We ran r²SCAN on CaMg2Pd4Sn (R-3m) and found that its reflectivity for light of wavelength 450 nm is 42 %, its reflectivity for light of wavelength 550 nm is 49 %, its reflectivity for light of wavelength 633 nm is 59 % and its reflectivity for light of wavelength 650 nm is 60 %.
When FeLu6Sb2 (P-62m) is calculated with r²SCAN, the reflectivity for light of wavelength 450 nm is 41 %, the reflectivity for light of wavelength 550 nm is 42 %, the reflectivity for light of wavelength 633 nm is 43 % and the reflectivity for light of wavelength 650 nm is 44 %.
We ran r²SCAN on In8ZnLa2 (P4/mmm) and found that its reflectivity for light of wavelength 450 nm is 66 %, its reflectivity for light of wavelength 550 nm is 73 %, its reflectivity for light of wavelength 633 nm is 74 % and its reflectivity for light of wavelength 650 nm is 74 %.
We ran r²SCAN on GaMg3Ca2 (R-3m) and found that its reflectivity for light of wavelength 450 nm is 59 %, its reflectivity for light of wavelength 550 nm is 75 %, its reflectivity for light of wavelength 633 nm is 75 % and its reflectivity for light of wavelength 650 nm is 74 %.
We ran r²SCAN on Os2Lu (P63/mmc) and found that its reflectivity for light of wavelength 450 nm is 56 %, its reflectivity for light of wavelength 550 nm is 61 %, its reflectivity for light of wavelength 633 nm is 63 % and its reflectivity for light of wavelength 650 nm is 63 %.
When Au5Cu (Amm2) is calculated with r²SCAN, the reflectivity for light of wavelength 450 nm is 52 %, the reflectivity for light of wavelength 550 nm is 60 %, the reflectivity for light of wavelength 633 nm is 67 % and the reflectivity for light of wavelength 650 nm is 71 %.
When RuMn4Ta (F-43m) is calculated with r²SCAN, the reflectivity for light of wavelength 450 nm is 59 %, the reflectivity for light of wavelength 550 nm is 61 %, the reflectivity for light of wavelength 633 nm is 60 % and the reflectivity for light of wavelength 650 nm is 60 %.
When ScPTe (Pmmn) is calculated with r2SCAN+rVV10, the reflectivity for light of wavelength 450 nm is 42 %, the reflectivity for light of wavelength 550 nm is 32 %, the reflectivity for light of wavelength 633 nm is 38 % and the reflectivity for light of wavelength 650 nm is 40 %.
When Ta3Sc2C4 (C2/m) is calculated with r²SCAN, the reflectivity for light of wavelength 450 nm is 38 %, the reflectivity for light of wavelength 550 nm is 44 %, the reflectivity for light of wavelength 633 nm is 48 % and the reflectivity for light of wavelength 650 nm is 49 %.
When La8NiRh2C (P2/m) is calculated with r²SCAN, the reflectivity for light of wavelength 450 nm is 46 %, the reflectivity for light of wavelength 550 nm is 51 %, the reflectivity for light of wavelength 633 nm is 52 % and the reflectivity for light of wavelength 650 nm is 53 %.
We ran r²SCAN on Sn2Pt5Ba (Immm) and found that its reflectivity for light of wavelength 450 nm is 53 %, its reflectivity for light of wavelength 550 nm is 62 %, its reflectivity for light of wavelength 633 nm is 61 % and its reflectivity for light of wavelength 650 nm is 61 %.
We ran r²SCAN on Sn2Mg4La (P42/mnm) and found that its reflectivity for light of wavelength 450 nm is 56 %, its reflectivity for light of wavelength 550 nm is 55 %, its reflectivity for light of wavelength 633 nm is 58 % and its reflectivity for light of wavelength 650 nm is 58 %.
When AlMgSc2 (P4/mmm) is calculated with r²SCAN, the reflectivity for light of wavelength 450 nm is 53 %, the reflectivity for light of wavelength 550 nm is 59 %, the reflectivity for light of wavelength 633 nm is 58 % and the reflectivity for light of wavelength 650 nm is 58 %.
We ran r²SCAN on Zn3Ni2Sc2 (C2/m) and found that its reflectivity for light of wavelength 450 nm is 52 %, its reflectivity for light of wavelength 550 nm is 51 %, its reflectivity for light of wavelength 633 nm is 56 % and its reflectivity for light of wavelength 650 nm is 56 %.
We ran r2SCAN+rVV10 on Y5CaAs6 (C2/m) and found that its reflectivity for light of wavelength 450 nm is 28 %, its reflectivity for light of wavelength 550 nm is 30 %, its reflectivity for light of wavelength 633 nm is 32 % and its reflectivity for light of wavelength 650 nm is 33 %.
When Rh2Mg2Ge (Immm) is calculated with r²SCAN, the reflectivity for light of wavelength 450 nm is 46 %, the reflectivity for light of wavelength 550 nm is 46 %, the reflectivity for light of wavelength 633 nm is 51 % and the reflectivity for light of wavelength 650 nm is 52 %.
We ran r²SCAN on NiCrCaP2 (I-4m2) and found that its reflectivity for light of wavelength 450 nm is 38 %, its reflectivity for light of wavelength 550 nm is 44 %, its reflectivity for light of wavelength 633 nm is 43 % and its reflectivity for light of wavelength 650 nm is 44 %.
When ZnCoSc2 (Cmcm) is calculated with r²SCAN, the reflectivity for light of wavelength 450 nm is 45 %, the reflectivity for light of wavelength 550 nm is 46 %, the reflectivity for light of wavelength 633 nm is 41 % and the reflectivity for light of wavelength 650 nm is 41 %.
When L21 Co2MnTi is calculated with r²SCAN, the reflectivity for light of wavelength 450 nm is 58 %, the reflectivity for light of wavelength 550 nm is 54 %, the reflectivity for light of wavelength 633 nm is 55 % and the reflectivity for light of wavelength 650 nm is 55 %.
When In3Cu3Mg2 (P63/mcm) is calculated with r²SCAN, the reflectivity for light of wavelength 450 nm is 81 %, the reflectivity for light of wavelength 550 nm is 79 %, the reflectivity for light of wavelength 633 nm is 74 % and the reflectivity for light of wavelength 650 nm is 75 %.
When PtMo2C (P-3m1) is calculated with r²SCAN, the reflectivity for light of wavelength 450 nm is 49 %, the reflectivity for light of wavelength 550 nm is 56 %, the reflectivity for light of wavelength 633 nm is 66 % and the reflectivity for light of wavelength 650 nm is 67 %.
When LaCo6Si6 (P6/mmm) is calculated with r²SCAN, the reflectivity for light of wavelength 450 nm is 44 %, the reflectivity for light of wavelength 550 nm is 42 %, the reflectivity for light of wavelength 633 nm is 38 % and the reflectivity for light of wavelength 650 nm is 40 %.
When AgCu7 (P4/mmm) is calculated with r²SCAN, the reflectivity for light of wavelength 450 nm is 58 %, the reflectivity for light of wavelength 550 nm is 67 %, the reflectivity for light of wavelength 633 nm is 73 % and the reflectivity for light of wavelength 650 nm is 75 %.
We ran r²SCAN on Rh5Zr2Si (Pbam) and found that its reflectivity for light of wavelength 450 nm is 53 %, its reflectivity for light of wavelength 550 nm is 54 %, its reflectivity for light of wavelength 633 nm is 54 % and its reflectivity for light of wavelength 650 nm is 54 %.